Computed values

Compound, Space group, System, Method, Result
TiSiC2, Cm, -0.8% equibiaxial strain in (001), PBE, volume 12 Å³/atom
GaAlNP, P3m1, -, PBEsol, lattice constant a 3.513 Å; lattice constant c 11.61 Å; density 3.793 g/cm³; mean distance to the nearest neighbour 2.067 Å; shortest distance from Al to its first shell of neighbours 1.893 Å; longest distance from Al to its first shell of neighbours 2.341 Å